* cubic MoZn<sub>4</sub>Zr [F-43m, #216]: r2SCAN avg. Bader charge (Zr) 1.41 e, avg. Bader charge (Mo) -0.12 e, avg. Bader charge (Zn) -0.32 e